Simulation summary

compound & case & theory & remark & result \\
\hline
adsorbate-free wurtzite-type ZnO(10$\bar{1}$0) & O atom (bonded to Mo) of intact adsorbed MoO2Cl2, 0.75 nm⁻² coverage & HSE06 ΔSCF on r²SCAN+rVV10 geometries & its lab check passed, but had no case like this; partly dissociated, with a bond stretched by over 18%; at best metastable, as a reacted form is lower; less sure, as electrons probably drifted into a level that the hole pulls down & core-level O 1s binding energy (from the vacuum level of the adsorbate-free surface, calibrated to one measured line) 536.70 eV; core-level O 1s binding-energy shift (relative to the substrate's own line) 1.33 eV \\
hydroxylated rutile SnO$_{2}$(110) with 4.7 terminal and 4.7 bridging OH per nm² & O atom (in HOZn; bonded to H and Zn; accepting an H bond from O) of the adsorbed product of the step O-ZnEt* + H2O → O-Zn(OH)* + C2H6 (earlier: ZnEt2 binds at O-H and loses Et as C2H6), 0.78 nm⁻² coverage & PBEsol ΔSCF on r²SCAN+rVV10 geometries & its lab check passed, but had no case like this; the product may have lower forms & core-level O 1s binding energy (from the vacuum level of the adsorbate-free surface, calibrated to one measured line) 536.34 eV; core-level O 1s binding-energy shift (relative to the substrate's own line) 0.39 eV \\
bare bixbyite Y2O3(111) & surface O atom (bonded to H and 3 Y; 0.2 Å above the adsorbate-free surface's top heavy atom) beside reacted EtSH (split into C2H5S (on Y) and H (on O)), coverage 0.52 per nm² & r²SCAN ΔSCF on r²SCAN+rVV10 geometries & its lab check passed, but had no case like this; other products may be lower & core-level O 1s binding energy (from the vacuum level of the adsorbate-free surface, calibrated to one measured line) 536.43 eV; core-level O 1s binding-energy shift (relative to the substrate's own line) 2.62 eV; initial-state part of the O 1s shift (relative to the substrate's own line) 1.27 eV; final-state (screening) part of the O 1s shift (relative to the substrate's own line) 1.35 eV \\
hydroxylated monoclinic ZrO2(-111), with 4.5 bridging OH per nm² & surface O atom (bonded to 3 Zr, and to Zr of the adsorbate; 0.8 Å below the adsorbate-free surface's top heavy atom) beside intact adsorbed Zr(NMe2)4, coverage 0.75 per nm² & PBEsol ΔSCF on r²SCAN+rVV10 geometries & its lab check passed, but had no case like this; a bond of the surface opens & core-level O 1s binding energy (from the vacuum level of the adsorbate-free surface, calibrated to one measured line) 534.76 eV; core-level O 1s binding-energy shift (relative to the substrate's own line) -0.07 eV \\
α-cristobalite SiO2(101) with 4.9 single silanols per nm² & surface O atom (bonded to Si, and to Sb of the adsorbate; 0.4 Å below the adsorbate-free surface's top heavy atom) beside the adsorbed product of the step O-Sb(NMe2)2* + H2S → O-Sb(NMe2)(SH)* + HNMe2 (earlier: Sb(NMe2)3 binds at O-H and loses NMe2 as HNMe2), coverage 0.61 per nm² & PBEsol ΔSCF on r²SCAN+rVV10 geometries & its lab check passed, but had no case like this; the product may have lower forms; less sure, as electrons probably drifted into a level that the hole pulls down & core-level O 1s binding energy (from the vacuum level of the adsorbate-free surface, calibrated to one measured line) 536.89 eV; core-level O 1s binding-energy shift (relative to the substrate's own line) -1.06 eV \\
hydroxylated monoclinic HfO2(-111), with 2.3 terminal OH and 2.3 bridging OH per nm² & O atom (in C6H14O3V; bonded to V) of the adsorbed product of the step O-H* + VO(OiPr)3 → O-VO(OiPr)2* + iPrOH, coverage 0.76 per nm² & PBEsol ΔSCF on r²SCAN+rVV10 geometries & its lab check passed, but had no case like this; the product may have lower forms & core-level O 1s binding energy (from the vacuum level of the adsorbate-free surface, calibrated to one measured line) 535.71 eV; core-level O 1s binding-energy shift (relative to the substrate's own line) 0.36 eV \\
Mo(110)/m-HfO$_{2}$(010)/Mo(110) stack with 5.6 extra O atoms per nm² & O atom (bonded to 1 Al at 2.06 Å and 3 Hf at 2.08 to 2.23 Å; bonded to the added Al; 4.4 Å into the monoclinic HfO2(010) from the electrode's outer plane) at Al on Hf's site (3.3 Å into the monoclinic HfO2(010) from the electrode's outer plane) in a stack & LAK ΔSCF on r²SCAN geometries & atoms' shifts narrowly missed their lab check; one small model of the interface; atoms move off their sites; the oxide's binding energies are probably too high & core-level O 1s binding energy (from the Fermi level, calibrated to one measured line) 531.12 eV \\
hydroxylated hexagonal La2O3(0001), with 10.0 OH per nm² & surface O atom (bonded to 3 La, and to Al of the adsorbate; 0.8 Å below the adsorbate-free surface's top heavy atom) beside the adsorbed product of the step O-AlMe2* + H2O → O-AlMe(OH)* + CH4 (earlier: AlMe3 monomer binds at O-H and loses Me as CH4), coverage 0.83 per nm² & HSE06 ΔSCF on r²SCAN+rVV10 geometries & its lab check passed, but had no case like this; one of several forms of this termination; the surface is metastable, as it has a lower form; the product may have lower forms; a little less sure, as it converged slowly & core-level O 1s binding energy (from the vacuum level of the adsorbate-free surface, calibrated to one measured line) 532.83 eV \\
Si$_{0.5}$Ge$_{0.5}$(100) passivated with OH on the Si end and H on the Ge end of every dimer, switching sides from one dimer to the next in the row & O atom (bonded to Si and Ge of the surface) of reacted RuO4 (split into O2Ru (on Ge and Si), O (on Si) and O (on Ge and Si)), 0.82 nm⁻² coverage & PBEsol ΔSCF on r²SCAN+rVV10 geometries & its lab check passed, but had no case like this; one random arrangement of the alloy; other products may be lower & core-level O 1s binding energy (from the vacuum level of the adsorbate-free surface, calibrated to one measured line) 534.98 eV \\
Mo(110)/amorphous Al$_{2}$O$_{3}$/Mo(110) with an excess of 6.2 O atoms nm⁻² & O atom (bonded to 1 Al at 1.78 Å, 2 Mo at 2.02 to 2.15 Å and 1 La at 2.35 Å; bonded to the added La; 1.4 Å outside the electrode's outer plane) at La on Mo's site (0.6 Å outside the electrode's outer plane) in a stack & r²SCAN ΔSCF & atoms' shifts narrowly missed their lab check; one small model of the interface; the stack has a lower, rebuilt form; the oxide's binding energies are probably too high & core-level O 1s binding energy (from the Fermi level, calibrated to one measured line) 530.76 eV \\
amorphous InGaZnO$_{4}$ with 6.9 OH groups/nm² & O atom (in C4H13N2OZr; bonded to H and Zr; accepting an H bond from O) of the adsorbed product of the step O-Zr(NMe2)3* + H2O → O-Zr(NMe2)2(OH)* + HNMe2 (earlier: Zr(NMe2)4 binds at O-H and loses NMe2 as HNMe2), 0.86 nm⁻² coverage & PBEsol ΔSCF on r²SCAN+rVV10 geometries & its lab check passed, but had no case like this; one small patch, and a learned potential made the glass; the surface is metastable, as it has a lower form; the product may have lower forms & core-level O 1s binding energy (from the vacuum level of the adsorbate-free surface, calibrated to one measured line) 535.99 eV; core-level O 1s binding-energy shift (relative to the substrate's own line) 1.34 eV \\
β-Si3N4(0001) with 6.0 OH and 6.0 NH per nm² & surface O atom (bonded to Si; accepting 3 H bonds from N; level with the adsorbate-free surface's top heavy atom) beside reacted Ta(NtBu)(NEt2)3 (turned into C16H40N4Ta (with H from the slab, with no bond to the surface)), coverage 0.67 per nm² & PBEsol ΔSCF on r²SCAN+rVV10 geometries & its lab check passed, but had no case like this; the surface is metastable, as it has a lower form; other products may be lower & core-level O 1s binding energy (from the vacuum level of the adsorbate-free surface, calibrated to one measured line) 535.21 eV \\